Simulation summary

F₂NaO₄SV [P2₁/m, monoclinic] by r2SCAN+U → computed bandgap 2.06 eV
CuGaSi2N4 [I-4] by DFT-r2SCAN → atomic volume 10.0 Å³/atom
Fe₆Pd [I4/mmm, tetragonal] by DFT-r2SCAN → maximum local magnetic moment 3.14 μ_B, μ_0M 2.30 T, magnitude of the spin polarisation P at the Fermi energy 54 %, energy by which FM order is favored over the best competing order 5 meV per magnetic atom
Tl4O(CO3) [P21/m] by DFT-r2SCAN → formation enthalpy -1.01 eV per atom
FNW [P6₃cm, hexagonal] by DFT-r2SCAN → atomic volume 11.7 Å³/atom
NiTe₅Zn₃ [P3, trigonal], ISPIN = 1 by r2SCAN+rVV10 → formation enthalpy -0.38 eV per atom
LaMoN₃ [C2/c, monoclinic] by DFT-r2SCAN → formation enthalpy -1.10 eV per atom
B₁₆FeMn₃ [P2/m, monoclinic] by DFT-r2SCAN → modulus of rigidity 253 GPa, Young's modulus 583 GPa